Calculated properties

[DFT (r2SCAN)] BaLa2Cu2O7 (I4/mmm): volume = 13.0 Å3/atom